| Formula | Symmetry | Method | Result |
|---|---|---|---|
| hexagonal close-packed ruthenium | - | DFT (PBE) | formation enthalpy 0.00 eV/atom |
| vanadium molybdenum oxide V₂Mo₂O₁₁ | #2 | HSE06 hybrid DFT | computed Eg (direct) 2.65 eV |
| platinum on a film of 2 MgS atomic layers on (110)-oriented GaP | - | DFT (PBEsol) | log10 of the midgap density of states 12.97 per eV and cm²; work of separation 1.25 J/m²; Fermi-level pinning factor S 0.29 |
| intermetallic LiPtGa₂ | #225 | DFT (PBE) | total magnetic moment per atom 0.00 μ_B/atom |